the (1 1 0) chalcopyrite copper gallium disulfide surface (space group I-42d) (7.5 Å film) was studied in HSEsol, where its E_vac − E_VBM equals 6.21 eV.

Within PBEsol, the (10-10) wurtzite zinc telluride surface (11.1 Å film) is found to have a conduction band minimum below the vacuum level of 3.47 eV. When ZnTe (F-43m) is measured, the electron affinity is 3.5 eV (approximate value).

the (1 0 0) tetragonal Ga3AsSb2 surface (space group I-4m2) (8.4 Å film) was studied in PBE+D4, where its conduction band minimum below the vacuum level equals 4.08 eV.

the (1 1 1) L12 Fe3Ni surface (6.2 Å film) was studied in PBE, where its ⟨dNN⟩ equals 2.524 angstrom, its vertical distance between the film's topmost and bottommost nuclei equals 4.170 angstrom and its minimum distance between any two atoms equals 2.522 angstrom.